Q: What does r²SCAN+rVV10 give for trigonal intermetallic MgHf2Ni4Al (11-20) (P-3m1) (10.3-Å-thick slab)?
A: The density of states within about 0.2 eV of the Fermi level is 0.647 states/eV per atom.

Q: What does DFT-PBEsol give for tetragonal intermetallic YZnGa3 (100) (I4mm) (8.3-Å-thick slab)?
A: The density of states within about 0.2 eV of the Fermi level is 0.320 states/eV per atom.